First-principles data

When the reaction CHCHCHC* → CCHCHC* + H* on Al/Ru-terminated RuAl(110) is calculated with RPBE//rev-vdW-DF2 (remark: not checked against measurements), the ΔEr (each adsorbed species calculated separately) is -0.35 eV.

We ran PBEsol on the band of the bend of CH bonded to two C and Ru (mixed with the C-C stretch of CH bonded to two C and Ru; the 3rd highest in wavenumber of 6 such; 2 modes per cell) at the reacting site after the step RuCp2 → Ru(C5H5)* + C5H5* on pristine Rh(111) (simulation cell of 1.0 nm²) (remark: such values missed their lab check in r2SCAN+rVV10; the product may have lower forms) and found that its intensity-weighted ⟨ν̃_harm⟩ is 1033 cm-1.